Crystal; Symmetry; System; Method; Remark; Result
decomposition of surface-bound BBr3 to surface-bound BBr2 and bromine adatom on Mo(111); -; -; harmonic transition-state theory on rev-vdW-DF2; this method missed its lab check on barriers; log10 of the reverse rate constant in s⁻¹ at 300 °C, per site at unit coverages 5.3
the reaction Al(dmap)Cl2* → AlCl2* + dmap* on Al-terminated Ni2Al3(10-11); -; dmap: 1-dimethylamino-2-propoxide; r2SCAN+rVV10//rev-vdW-DF2; this method puts whole depositions too far uphill; reaction energy with each species adsorbed separately 0.27 eV
cyclo[CCH2CH2CHCHCH2CHCH]* + O* → cyclo[CCH2CH2CHCCH2CHCH]* + OH* on Rh(100); -; -; rev-vdW-DF2; this method missed its lab check; Ea relative to separately adsorbed reactants 1.18 eV
the second transition state in the aqueous cleavage of the Si-H bond of SiH(GeH3)2-H (a cluster model of SiGe) by HF2⁻ with NH4⁺; -; "3 further explicit waters, etchant at 1 mol/L, its parts already together, associative path; at this point: Si-H breaks and H transfer"; ωB97M-V/SMD//B3LYP-D4; -; "Si-H WBO (bond to leaving group) 0.35; IAO-derived charge of the silicon center 0.65 e; IAO atomic charge on the departing H atom -0.27 e"
cubic BAs; -; Na_B center, charge -2, Na relaxed off the site, like an interstitial beside a vacancy; DFT-HSE06; "from a small supercell, whose images affect the defect strongly; rough, as a distortion around the defect is nearly unstable"; "on-site force constant of Na along the softest direction 5.7 eV/Å²; Na self-force constant in the principal direction of intermediate stiffness 14.4 eV/Å²; on-site IFC of Na (stiffest axis) 14.4 eV/Å²"
GaP; -; Hg_Ga center, charge 0, spin 1/2, about Cs symmetry; DD-PBE0 on HSE06 geometries; "probably depends on the cell's size; sensitive to the k-mesh"; "net unpaired spin on all gallium atoms combined 0.09 electrons; net unpaired spin on all mercury atoms combined 0.04 electrons; net unpaired spin on all phosphorus atoms combined 0.86 electrons"
first intermediate in the aqueous cleavage of the Ge-N bond of GeF3-NHGe(OH)3 (a cluster model of the oxidised surface of a nitride of Ge) by H2O2 (keeping its O-O bond); -; "3 further explicit waters, etchant at 1 mol/L, associative path; at this point: adduct"; B3LYP-D4/C-PCM; -; "Ge(central)–N(leaving) bond length 1.816 Å; Ge-O bond length (entering group) 1.943 Å; ∠(new bond, bond to LG) 98 °"
MgO; Fm-3m; Au on Mg's site, net spin 2 μB at charge +1 and 1 μB at charge 0; DFT-r2SCAN; "the spin is unsure; such energies were too low in their lab check"; "Eem^vert (e⁻ capture, initial q = +1) 2.61 eV; vertical defect-to-conduction-band transition energy, initial charge 0 5.04 eV; classical (Franck-Condon) emission energy for radiative hole capture at charge 0 0.65 eV; vertical optical ionization energy, hole to the valence band, initial charge state +1 3.08 eV"
individual lead adatom on the surface of monolayer 1T-PtSe2; -; -; r2SCAN+rVV10; may depend on the cell and k-mesh; "nearest Se neighbor distance at the minimum-energy binding site 2.87 Å; height above the topmost atom of the clean surface at the most stable adsorption site 1.97 Å; net atomic charge from Bader analysis at the most stable site 0.75 e; adatom spin moment magnitude (Hirshfeld) at the preferred adsorption site 0.24 Bohr magnetons"
Sn_Ti in the outermost atomic layer of Ti(0001); -; -; RPBE on rescaled rev-vdW-DF2 geometries; "the same calculation in rev-vdW-DF2 missed its lab check on pure metals; magnetic, but relaxed without spin; reference state: magnetic, but relaxed without spin"; segregation energy ΔE_seg referenced to a like site 4.5 Å beneath the surface (negative values favour this site) -1.24 eV
C2 adsorbed on Ir(100); -; -; rev-vdW-DF2; -; "net Bader charge of the adsorbate -0.59 e; Δφ on adsorption at 1.19 nm² per adsorbate 0.04 eV; top harmonic vibrational frequency of the adsorbed species 1121 cm⁻¹"
the reaction HCOOH* + Br* → HCOO* + HBr* on W(110); -; -; r2SCAN+rVV10//rev-vdW-DF2; not checked against measurements; reaction energy with each species adsorbed separately 1.55 eV
reaction of TaH2Br3 with H2 to form TaH3Br2 and HBr in the gas phase; -; -; ωB97M-V//ωB97X-D3(BJ); "this method missed its lab check on activation energies; the saddle lies below the separated products"; H(TS) − H(separated reactants) at 298 K on the singlet (S = 0) surface 128.7 kJ/mol
ZrO2:Nd (Pca2₁, 6.25% cation-site substitution, 1.56% of O sites vacant for charge balance); -; (111) film at +2% biaxial strain, one quasi-random Zr30Nd2O63 cell; r2SCAN+rVV10; -; "cell volume divided by the number of cation sites 35.20 Å^3; d_polar, anion average, referenced to fluorite sites 0.245 Å; average biaxial film stress σf (compressive negative) 5.7 GPa"
pristine TiN(100); -; "N atom (in C2H6N; bonded to 2 C, and to Ti of the surface) of the adsorbed product of the step W(NtBu)2(NMe2)2 → W(NtBu)2(NMe2)* + NMe2*, coverage 0.86 per nm²"; r2SCAN+rVV10; the product may have lower forms; "bond distance R(N–C) 1.44 Å; N(adsorbate)-Ti(surface) bond distance 1.97 Å; height above the topmost non-hydrogen atom of the adsorbate-free surface 2.1 Å"
Janus monolayer SnSiSe2 of SnS type with Si–Se in the top sublayer and Sn–Se in the bottom sublayer; -; uniform polarization reversal at fixed lattice, s is the path length over all atoms; r2SCAN+rVV10; "not checked against measurements; the gap closes away from the polar form, so it's sensitive to the k-mesh"; "energy at s = 0.3 Å relative to the initial state 118.8 meV per 4-atom cell; energy at s = 0.73 Å relative to the initial state 267.6 meV per 4-atom cell; energy at s = 1.04 Å relative to the initial state 225.5 meV per 4-atom cell; energy at s = 1.35 Å relative to the initial state 217.9 meV per 4-atom cell; energy at s = 1.71 Å relative to the initial state 239.6 meV per 4-atom cell; energy at s = 2.04 Å relative to the initial state 450.1 meV per 4-atom cell"
HfZrO4; Pc; Al on Zr's site next to W on Hf's site, polar orthorhombic phase, Hf and Zr in alternate (001) planes, charge -3, spin 1, about C1 symmetry, nucleus: Zr with 7 O at 2.04 to 2.29 Å, 3.44 Å from the atom with the most spin; DD-PBE0 on HSE06 geometries; not checked against measurements; ⁹¹Zr quadrupole coupling constant CQ 18.3 MHz
amorphous In-Ga oxide (In:Ga = 1:5); -; Ga atom (bonded to 5 O at 1.85 to 2.32 Å), defect-free, quenched sample 5; LAK on r2SCAN geometries; "such values missed their lab check; a learned potential made the glass"; nuclear quadrupole coupling constant C_Q of ⁷¹Ga -29.7 MHz
amorphous 2:1:2 indium-gallium-zinc oxide; -; "O atom (bonded to 1 In, 1 Ga and 2 Zn; to 1 Ga and 2 Zn without the defect; 2.81 Å from the defect) at interstitial H (charge -1; as H on metal; nearest metals Zn at 1.6 Å, Ga at 2.9 Å, In at 3.0 Å, Zn at 3.0 Å and In at 3.5 Å)"; HSE06 on r2SCAN geometries; "such values missed their lab check; a learned potential made the glass; usually not the lowest form at this charge"; ¹⁷O quadrupolar coupling constant C_Q -2.58 MHz
N on O's site near the interface of Al2O3 on GaN(0001); -; 1.8 Å into the amorphous Al2O3 from interface 2, the N face, (000-1), of GaN against Al2O3, at a site bonded to 3 Al; DFT-HSE06; "one site in one model; a metastable level; this method missed its lab check; includes rebonding"; mass-weighted atomic displacement on charge capture or emission, ΔQ (+1/0) 9.0 amu^½ Å
an O vacancy with added NH near the interface of amorphous SiO2 on amorphous InGaZnO4; -; 1.3 Å into the amorphous InGaZnO4 from interface 1; TASK; "one site in one model; a metastable level in HSE06; the glass itself may hold the carrier; the passivant doesn't stay bonded at the defect; the defect moves or rebonds away from this site; includes a wider rearrangement of the stack; an unsure charge correction; the same calculation in HSE06 missed its lab check"; E(+5/+4) − EV, with EV of amorphous InGaZnO4 1.87 eV
(2×1)-reconstructed Si(100) surface with each dimer atom capped by a single Cl; -; "etch step (*O)(*Si)(*SiCl)SiCl + HCl(g) → (*O)(*Si)SiCl2 + *SiHCl (HCl breaking the Si-Si dimer bond; O inserted in one of its back bonds), 1.18 nm² cell"; r2SCAN+rVV10; its k-points omit Γ, so the gap may be too wide; "vacuum-aligned HOMO level of the starting slab -6.27 eV; energy of the lowest unoccupied state of the initial slab, referenced to vacuum -4.56 eV; E_HOMO − E_vac of the slab (after the step, any gaseous product desorbed) -6.25 eV; position of the slab's lowest empty electronic level after the step and loss of any gaseous product (vacuum level set to zero) -4.54 eV"
h-BN; -; N_B–Be_B center, at the measured lattice, charge 0, Cs symmetry, atom: the defect's N, with 3 N as neighbours; RPBE; -; highest single-atom vibrational wavenumber with all other atoms frozen 1102 cm⁻¹
ordered In0.75Al0.25As; P-43m; I_As center, an ordered alloy; r2SCAN+rVV10 with HSE06 band edges; -; "most positive stable charge 2 e; lowest charge state that is stable 0.00 e"
alpha-Al2O3; -; Vac_O–La_Al center, net spin 0 μB at charge +2 and 1 μB at charge +1, in a metastable form at charge +2; r2SCAN + one-dimensional multiphonon theory with HSE06 coupling; "other routes probably dominate; such values missed their lab check badly, and real capture can be far faster"; σn (direct multiphonon, 300 K, q = +2) 7.1e-23 cm²
Mo2C; Pbcn; Be solute, rich limits set by the pure elements or spontaneous vacancies, ignoring other compounds; optB86b-vdW on r2SCAN geometries; the same calculation in r2SCAN missed its lab check; "Mo-rich equilibrium activation enthalpy of diffusion via V_Mo, with its most stable site as the zero of energy 4.83 eV; Q (V_Mo mechanism, equilibrium, C-rich, from the most stable site) 4.55 eV"
surface reaction CH3NCH2* → CH3NCH* + H* on aluminum-terminated D023-ZrAl3(110); -; -; harmonic transition-state theory on r2SCAN+rVV10//rev-vdW-DF2; the same calculation in rev-vdW-DF2 missed its lab check on barriers; "log10 of the rate constant of the forward reaction in s⁻¹ at 200 °C 6.9; log10 of the rate constant of the forward reaction in s⁻¹ at 300 °C 8.0; log10 of the rate constant of the forward reaction in s⁻¹ at 400 °C 8.8; log10 of the reverse rate constant in s⁻¹ at 300 °C, per site at unit coverages 4.5; log10 of the reactive uptake coefficient per gas-surface collision at T = 300 °C 0.0"
O-deficient site (V_O) with added N close to the a-HfO2/a-In2O3 interface; -; 6.5 Å into the amorphous In2O3 from interface 1; DFT-r2SCAN; "one site in one model; a lower structure may be missing; the defect moves or rebonds away from this site; includes a wider rearrangement of the stack; an unsure charge correction; its depth differs with its charge; not checked against measurements"; "energy of reaction for passivation, atoms referenced to N2 molecules, Fermi energy at midgap of a-In2O3 (negative = exothermic) -2.33 eV; reaction energy for passivating the defect with NH3 and liberating 3/2 H2, Fermi level at the middle of the amorphous In2O3 band gap (exothermic negative) -1.34 eV"
OH⁻ attack on a Ge(OGeH3)2(OH)-OGeH3 cluster representing GeO2 with Ge–O bond rupture in aqueous medium; -; 3 further explicit waters, etchant at 1 mol/L, associative path; ωB97M-V/SMD//B3LYP-D4; this method missed its lab check; "in vacuo electronic energy contribution to the free energy of activation at 25 °C 2.6 kJ/mol; continuum solvation contribution to the Gibbs energy of activation at 25 °C 33.4 kJ/mol; zero-point energy contribution to the Gibbs free energy of activation at 25 °C -2.0 kJ/mol; thermal enthalpy term ΔH‡_therm of the Gibbs energy of activation at 25 °C -5.3 kJ/mol; entropic barrier −TΔS‡ at 25 °C 12.0 kJ/mol"
Si-N cleavage reaction in the SiN_x wet etch by aqueous H3PO4 (model cluster Si(NHSiH3)(NH2)2-NH2); -; 3 further explicit waters, etchant at 1 mol/L, associative path; LC-ωPBE-D3(BJ)/SMD//B3LYP-D4; this method missed its lab check; relative free energy at 25 °C of the adduct formed as the second intermediate, with the sum of the isolated reactants set to zero -26.1 kJ/mol
indium gallium oxide (amorphous, 1 In per 2 Ga); -; "In atom (neighbours O at 2.09, 2.11, 2.16, 2.18, 2.22 and 2.29 Å; nearest metal Ga at 2.88 Å; 4.66 Å from the defect) at an O vacancy with one H 2.5 Å away (charge 0; as H on metal; the missing O was bonded to 1 In and 3 Ga; the metals nearest to the vacant site are Ga at 1.8 Å, Ga at 2.0 Å, Ga at 2.3 Å, In at 2.6 Å and Ga at 3.2 Å)"; LAK on r2SCAN geometries; "a learned potential made the glass; this form is never the stable one in HSE06"; "local s spin magnetization inside the PAW sphere 0.002 electrons; p component of the local spin magnetization in the PAW sphere 0.001 electrons; d-orbital spin population in the atom's PAW sphere 0.000 electrons"
AlH(CH3)2 on Al/Ni-terminated NiAl(110) at an EtCp precoverage of 3.0 per nm²; -; 1.64 nm² cell; optB88-vdW//rev-vdW-DF2; "the same calculation in rev-vdW-DF2 missed its lab check on clean surfaces; the clean surface's cell may differ in width"; coverage-induced change in adsorption energy from the clean surface (positive if weaker) 0.44 eV